First-principles data

With PBEsol on HSE06 geometries, we obtain for a Zn atom occupying a La lattice site (Zn(La)) in hexagonal lanthanum sesquioxide (charge state -2, total spin 1/2, point group approx. Cs) (remark: this charge is never the stable one) a total net spin on lanthanum atoms of 0.19 electrons, a total net spin on oxygen atoms of 0.39 electrons and a total net spin on zinc atoms of 0.43 electrons.